Simulation summary

Compound; Symmetry; System; Functional; Remark; Result; experiment
CaFeN; P4/mmm; -; DFT-r2SCAN; metallic, and in good metals electrons carry most of the heat; "Debye average elastic wave velocity (v_m) 4.16 km/s; highest acoustic velocity v_max over all propagation directions 10.79 km/s; minimum sound velocity over all directions 3.14 km/s; acoustic impedance Z (polycrystal) 26.2 MRayl; Cahill minimum thermal conductivity κ_min at room temperature 1.09 W m⁻¹ K⁻¹"; -
Ag3 I1 K2 S2; No. 166; -; DFT-r2SCAN; -; cell volume per atom 31.9 Å^3/atom; -
Mg1 N4 Nb4; No. 166; -; DFT-r2SCAN; -; "rigidity modulus 148 GPa; E 374 GPa"; -
LiHf2Co2CuSn2; R3m; (0001) surface, no spin; DFT-r2SCAN; may be polar; surface energy σ 1.58 J/m^2; -
Ba1 Ir2 La1 Si6; No. 99; gap: HSE06; r2SCAN, with independent particles; -; "thickness needed to block 193 nm light to OD 3 48 nm; film n at 193 nm 1.74; film extinction coefficient at 193 nm 2.24"; -
Zr2CH2; No. 164; -; optB86b-vdW; -; "crystallographic density D_x 6.14 g cm⁻³; E_hull (compound itself excluded from the hull) -127 meV/atom; N(E_F) 0.13 per eV per atom"; -
Mo1 Ti3; No. 71; -; G₀W₀@r2SCAN; -; "G0W0 quasiparticle lifetime of electrons 2 eV above the Fermi level 4.3 fs; inelastic mean free path of electrons at 2 eV from one-shot GW 1.4 nm; inelastic mean free path of electrons at 5 eV from one-shot GW 0.5 nm; G0W0 hole lifetime at 2 eV 2.7 fs; inelastic mean free path (IMFP) of 2 eV holes from G₀W₀ 0.9 nm"; -
Ni1 Pt2 Ti1; No. 123; -; DFT-r2SCAN; -; "RMS Fermi velocity v_F,rms 5.10 10⁵ m/s; ω_p,a 2.67 eV; b-axis plasma frequency 2.67 eV; c-axis plasma frequency 2.35 eV"; -
fluorite-type CoSi2; Fm-3m; spin-orbit: if heavy; phonons alone in r2SCAN, at 300 K; -; "phonon-limited electrical resistivity at room temperature 9.01 uOhm cm; conduction-electron mean free path at room temperature calculated with r2SCAN plus any correction for spin-orbit interaction 11.0 nm"; resistivity 15 μΩ cm (single crystal, 298 K, high residual resistivity from defects)
Cu1 Mn2 N5 P2; No. 36; -; r2SCAN+rVV10; -; cell volume per atom 10.4 Å^3/atom; -
AuAlO2; P42/mmc; -; r2SCAN+rVV10; -; "rigidity modulus 25 GPa; E 70 GPa"; -
Hf1 O3 S1 Zr1; No. 14; -; DFT-r2SCAN; -; bulk modulus 158 GPa; -